| formula | space group | system | theory | mean atomic volume [Å³/atom] |
|---|---|---|---|---|
| NiAlAs | No. 216 | - | HISS | 14.4 |
| Sn2Ge3S2Se3 | R3m | at 0.5 GPa | r²SCAN | 24.1 |
| Li2SnF6 | P-31m | - | SevenNet-0+D3(BJ) (machine-learned potential) | 11.0 |
| Cu<sub>3</sub>Si | No. 194 | - | GGA-PBEsol | 11.6 |